Calculations on Ti4ZnAl3 (space group P4/mmm) with r²SCAN yield a magnetic moment of 0.0 μ_B/atom. With r²SCAN, we obtain for La₂FePdN (space group P4/mmm) (remark: metallic, and in good metals electrons carry most of the heat) a Pugh's ductility index (B/G) of 2.36, a longitudinal wave velocity of 4.45 km s⁻¹, a vt of 2.32 km s⁻¹, a mean sound velocity vm of 2.59 km s⁻¹, a θ_Debye of 283 K and a glass limit of κ_lat of 0.68 W m-1 K-1. With r²SCAN, we obtain for SrTiNiP₂ (space group I4̄m2) a 450 nm reflectance of 37 %, a 550 nm reflectance of 43 %, a 633 nm reflectance of 38 % and a 650 nm reflectance of 36 %. Calculations on Ir₂VAl (space group P4/mmm) with r²SCAN yield an Ir 5d projected DOS at the Fermi level (states/eV per Ir atom) of 0.26, a V 3d projected DOS at the Fermi level (states/eV per V atom) of 0.78 and an Al 3p projected DOS at the Fermi level (states/eV per Al atom) of 0.084. With r²SCAN+rVV10, we obtain for Pd₄SnTe₅ (space group C2/m) an interband ε2 at 0.5 eV of 48, an interband ε2 at 0.75 eV of 34, an interband ε2 at 1 eV of 32, an interband ε2 at 1.25 eV of 33, an interband ε2 at 1.5 eV of 26 and an interband ε2 at 2 eV of 21. With HSE06, we obtain for BaOsF₆ (space group R3̄) a calculated Eg of 2.2 eV. Calculations on Sr₂Au₃Al₄Sb (space group P4̄m2) with r²SCAN yield a Sr 4d projected DOS at the Fermi level (states/eV per Sr atom) of 0.49, an Au 5d projected DOS at the Fermi level (states/eV per Au atom) of 0.084, an Al 3p projected DOS at the Fermi level (states/eV per Al atom) of 0.40, a Sb 5s projected DOS at the Fermi level (states/eV per Sb atom) of 0.040 and a Sb 5p projected DOS at the Fermi level (states/eV per Sb atom) of 0.31. Calculations on LaBiO₂Se (space group P2₁/m) with r²SCAN yield an atomic volume of 21 Å3/atom. With HSE06, we obtain for Na₂GaPuBr₆ (space group R3) a calculated lowest direct bandgap of 2.88 eV. With r²SCAN, we obtain for LiAsSe₂ (space group P1) an energy separation between the two highest valence bands of 0.34 eV. Calculations on Sc₃ZnO (space group Cmcm) with r²SCAN yield a Sc 3d projected DOS at the Fermi level (states/eV per Sc atom) of 0.61, a Zn 3d projected DOS at the Fermi level (states/eV per Zn atom) of 0.012 and an O 2p projected DOS at the Fermi level (states/eV per O atom) of 0.014. With r²SCAN, we obtain for Hf₄PdAl (space group I422) a hyperbolic window width of 0.00 eV and a mean interband ε″ (800–2500 nm) of 56. With r²SCAN+rVV10, we obtain for Sr3In2P4 (space group C2/c) an atomic volume of 27 Å3/atom. With r²SCAN, we obtain for CaPtSn (space group Pnma) a Drude plasma frequency of 3.87 eV, a root mean square (RMS) electron velocity on the Fermi surface of 5.95 ×10⁵ m/s, an electrical resistivity times electron MFP of 20.9 ×10⁻¹⁶ Ω m², a lowest free-carrier plasma energy of 3.09 eV, a maximum Drude plasma frequency of 4.36 eV and a ρ0λ along the best axis of 16.8 ×10⁻¹⁶ Ω m². With r²SCAN+rVV10, we obtain for PdSO3 (space group P21/m) a ⟨V_Bader⟩(Pd) of 18.6 Å3, a ⟨V_Bader⟩(S) of 6.7 Å3 and a ⟨V_Bader⟩(O) of 14.8 Å3. Calculations on AuGaO₂ (space group P6₃/mmc) with r²SCAN yield a Vzz(Ga) of 3.88 ×10²¹ V/m², an EFG asymmetry (Ga) of 0.00, a magnitude of e²qQ/h at the Ga site of 16.0 MHz, a highest Ga NQR frequency of 8.01 MHz, a Vzz(O) of 4.31 ×10²¹ V/m² and an EFG asymmetry (O) of 0.00. Calculations on La₃NiSn₇ (space group Amm2) with r²SCAN yield a hyperbolic window width of 0.00 eV and a mean interband ε″ (800–2500 nm) of 43. Calculations on Ti₂Fe₃Ir (space group P6₃/mmc) with r²SCAN yield a smallest iron–iron separation d_min of 2.36 angstrom, a closest Fe–Ir contact distance of 2.50 angstrom and a closest Ti–Ir contact distance of 2.84 angstrom. Calculations on Rb₃LiHg₂F₉ (space group P3̄m1) with r²SCAN yield a N(EF) of 0.16 per eV per atom. With r²SCAN, we obtain for Nb2RhPt6 (space group C2/m) an unscreened Drude plasma energy of 3.27 eV, a minimum unscreened plasma energy over polarizations of 2.96 eV, a total solar absorptance of an opaque surface of 36 %, a visible light transmittance of a 10 nm film of 14 %, a hyperbolic window width of 0.00 eV and a mean interband ε″ (800–2500 nm) of 59. With r²SCAN, we obtain for YTaN₂ (space group R3̄m) a Drude plasma frequency of 5.86 eV, a root mean square (RMS) electron velocity on the Fermi surface of 7.08 ×10⁵ m/s, an electrical resistivity times electron MFP of 10.8 ×10⁻¹⁶ Ω m², a lowest free-carrier plasma energy of 4.87 eV, a maximum Drude plasma frequency of 6.29 eV and a ρ0λ along the best axis of 9.53 ×10⁻¹⁶ Ω m². With r²SCAN, we obtain for BaAu₂Al₃ (space group C2/m) a Vzz(Ba) of -4.90 ×10²¹ V/m², an EFG asymmetry (Ba) of 0.59, a magnitude of e²qQ/h at the Ba site of 28.0 MHz and a highest Ba NQR frequency of 14.8 MHz. Calculations on Sc(OH)₃ (space group R3̄) with r²SCAN yield a C11 of 143 GPa, a C12 of 35.8 GPa, a C13 of 53.1 GPa, a C33 of 124 GPa, a C44 of 67.9 GPa and a C14 of -21.6 GPa. Calculations on CsYInTe3 (space group P21/m) with r²SCAN+rVV10 yield a 5s-projected electron count per Te site in the occupied bands of 1.7, an occupied Te 5s band center relative to the Fermi level of -10.49 eV, a 5p-projected electron count per Te site in the occupied bands of 4.6 and an occupied Te 5p band center relative to the Fermi level of -1.87 eV.